Computed values

platinum telluride (Pt5Te4) (No. 14) was studied in PET-OMAD-S (machine-learned potential), where its bulk modulus equals 127 GPa.
BiAlPAs (Pmm2) was studied in r2SCAN meta-GGA (remark: doubtful), where its density of states within about 0.2 eV of the Fermi energy equals 0.145 states/eV per atom.
Within rev-vdW-DF2, MoSeS (No. 164) (-0.8% (0001) biaxial strain) is found to have an atomic volume of 18.9 Å³/atom.
niobium lead sulfide (NbPbS2) (No. 194) was studied in DFT-LDA, where its bulk modulus equals 86 GPa.
Within DFT (PBEsol), the Zr-Sn compound Zr3Sn (No. 225) (+4.5% uniaxial strain parallel to [111]) is found to have a density of states within about 0.2 eV of the Fermi energy of 1.470 states/eV per atom, an average band velocity magnitude at E_F of 2.145 10⁵ m/s, a strain energy of 16.99 meV per atom and a longitudinal stress in uniaxial tension (+) or compression (−) of 5.481 GPa.
ordered MoS0.5Se1.5 (No. 187) (-1% (0001) biaxial strain) was studied in DFT (PBEsol), where its theoretical smallest valence-to-conduction band gap at the same k-point equals 1.126 eV.
Within DFT (PBEsol), potassium lanthanum zirconium oxide (KLaZr2O6) (No. 38) is found to have an atomic volume of 13.9 Å³/atom.
Within EAM (force field), the Ti-W-Ta compound TiWTa2 (No. 12) (C2/m site ordering, fraction of unlike pairs = 44%) is found to have an atomic volume of 17.3 Å³/atom.
ordered Mg0.5Hg0.5S (No. 115) (-3.6% biaxial strain in (001), no Poisson relaxation) was studied in PET-MAD-S 1.6 (machine-learned potential), where its strain energy equals 26.04 meV per atom and its mean in-plane stress σ_∥ (positive = tensile) equals -5.139 GPa.
Within PET-MAD-S 1.6 (machine-learned potential), ordered Sc0.8In0.2N (No. 12) is found to have an atomic volume of 11.6 Å³/atom.
Mn (No. 225) was studied in r2SCAN meta-GGA, where its bulk modulus equals 309 GPa. In experiments on Mn (I-43m), the bulk modulus is 123.56 GPa (298 K).
tantalum niobium nitride (Ta2NbN3) (No. 155) was studied in SevenNet-l3i5 (machine-learned potential), where its formation energy equals -1.16 eV atom⁻¹.
Within DFT (PBEsol), cubic InP (No. 216) is found to have a cell length a of 5.879 angstrom, a density ρ of 4.766 g/cm3, an average nearest-neighbor distance of 2.546 angstrom, a smallest first-neighbour distance of phosphorus of 2.546 angstrom and a largest P–ligand distance in the first coordination shell of 2.546 angstrom. In experiments on InP (F-43m), a = 5.869 Å (zincblende, table headed low temperature) and the density is 4.79 g/cm³ (300 K).
Within PET-MAD-S 1.6 (machine-learned potential), the La-In compound LaIn3 (No. 221) is found to have an atomic volume of 26.6 Å³/atom.
Within PBE0, CsPbClBr2 (No. 123) is found to have a theoretical band gap of 2.77 eV. When CsPbClBr2 (phase not stated) is measured, the band gap is 2.57 eV (polycrystal).
Within DFT (PBEsol), barium strontium titanium oxide (BaSrTi2O6) (No. 6) (remark: doubtful) is found to have a reciprocal of the direction-averaged inverse hole effective mass of 1.483 m_e.
PbSrHfSnO6 (No. 47) was studied in vdW-DF-cx (remark: doubtful), where its electron band mass equals 0.52 m_e.
Mo2SSe2Te (No. 156) (+1.5% biaxial strain in (0001), no Poisson relaxation) was studied in r2SCAN meta-GGA, where its theoretical band gap equals 0.45 eV.
the Mn-Zr-Al compound MnZr2Al (No. 225) was studied in DFT (PBE), where its net spin moment equals 0.03 μB per atom.
Within r2SCAN meta-GGA, BeMn2S2Se (P3m1) (remark: not the ground state) is found to have a net spin moment of 1.67 μB per atom.
Within HSE03, a sheet of ScBCO is found to have a theoretical band gap of 1.00 eV.
HgGeSb2 (No. 160) was studied in MACE-MPA-0 (machine-learned potential) (remark: without LO-TO splitting), where its highest phonon wavenumber at q = 0 (without LO–TO splitting) equals 189 cm-1.
Within r2SCAN meta-GGA, titanium niobium nitride (Ti5Nb2N7) (No. 12) is found to have a density of states within about 0.4 eV of the Fermi energy of 0.395 states/eV per atom.
51R-SiC was studied in DFT (PBE), where its electron band mass equals 0.49 m_e. When SiC (phase not stated) is measured, the electron mass is 0.6 m_e.